Calculated properties

Within r2SCAN+rVV10, a freestanding (110)-oriented monoclinic HfO$_2$ (P21/c) thin film with a thickness of 8 cation layers (double-sided HCl adsorption, 3 per side per 38 Å² cell) (remark: not checked against measurements) is found to have a percent change in the distance between cation planes 1 and 2 with respect to the bulk (counting inward from each surface and averaging the two) of 6.2 %, a percent change in the distance between cation planes 2 and 3 with respect to the bulk (counting inward from each surface and averaging the two) of -3.0 %, a percent change in the distance between cation planes 3 and 4 with respect to the bulk (counting inward from each surface and averaging the two) of 3.1 % and a percent change in the distance between cation planes 4 and 5 with respect to the bulk (counting inward from each surface and averaging the two) of -1.5 %.
a freestanding (101)-oriented tetragonal ZrO$_2$ (P42/nmc) thin film with a thickness of 5 cation layers (indices for (a, b, c) = (3.6, 3.6, 5.2) Å, substitutional NH on O sites, 4 per 45 Å² on each side) was studied in r2SCAN+rVV10 (remark: not checked against measurements; sensitive to the arrangement of H), where its bulk-referenced out-of-plane strain between cation planes 1 and 2 (labeled from the higher-vacuum-level side) equals -2.0 %, its bulk-referenced out-of-plane strain between cation planes 2 and 3 (labeled from the higher-vacuum-level side) equals 1.3 %, its bulk-referenced out-of-plane strain between cation planes 3 and 4 (labeled from the higher-vacuum-level side) equals 1.6 % and its bulk-referenced out-of-plane strain between cation planes 4 and 5 (labeled from the higher-vacuum-level side) equals -2.0 %.